Relaxed structures from a DFT study of these cases:
- the reaction Al* + 3 F* → Al vacancy + AlF3(g) at a top Al atom (originally bonded to 3 O and 3 F) on fluorinated α-Al2O3(0001), with 15.3 F per nm²
- the reaction Al* + 3 F* + 2 N2H4(g) → Al vacancy + AlF3(N2H4)2(g) at a top Al atom (originally bonded to 3 O and 3 F) on fluorinated α-Al2O3(0001), with 15.3 F per nm²

They can include metastable forms and reference structures, such as a clean host or a free molecule. Learned potentials proposed many of the starting structures, and made any amorphous part.

A molecule (1 Al, 3 F, 8 H and 4 N atoms), relaxed in r2SCAN+rVV10:
16
pbc="F F F"
Al -0.229 0.195 0.337
F -0.261 -0.048 -1.348
F -1.619 0.68 1.168
F 1.222 -0.048 1.168
N 0.307 2.127 0.014
N 1.587 2.26 -0.696
H 0.411 2.651 0.879
H -0.373 2.651 -0.529
H 2.217 1.679 -0.144
H 1.442 1.711 -1.542
N -0.805 -1.767 0.619
N -0.336 -2.677 -0.393
H -1.819 -1.757 0.706
H -0.422 -2.072 1.508
H -0.333 -2.142 -1.256
H -0.99 -3.444 -0.49
